DFT results

Within PBEsol on HSE06 geometries, substitutional carbon on the aluminum site in AlN (aluminum nitride) (charge +2, spin 1/2, about Cs symmetry, nucleus: Al with 4 N at 1.86 to 1.88 Å, 1.88 Å from the atom with the most spin, mean of 2 alike) is found to have an aluminum-27 nuclear quadrupole coupling eQV_zz/h of -3.49 MHz and an atomic spin population (Voronoi partitioning) of 0.002 electrons.

Interstitial aluminum in sapphire (Al₂O₃) (charge -2, spin 1/2, about C3 symmetry, nucleus: Al with 3 O at 1.81 Å and 1 Al at 2.25 Å, 4.67 Å from the atom with the most spin) was studied in r2SCAN on HSE06 geometries (remark: the state is in doubt), where its aluminum-27 nuclear quadrupole coupling eQV_zz/h equals -10.4 MHz and its atomic spin population (Voronoi partitioning) equals 0.005 electrons.